First-principles data

| Formula | Space group | System | Method | d_min(Ce–O), q = +2 [Å] | Displacement of Ce from the lattice site in charge state +2 [Å] | d_min(Ce–O), q = +1 [Å] | Displacement of Ce from the lattice site in charge state +1 [Å] |
|---|---|---|---|---|---|---|---|
| Aurivillius-phase SrBi2Ta2O9 | Cmc21 | Ce_Sr | DFT-r2SCAN | 2.23 | 0.12 | 2.40 | 0.04 |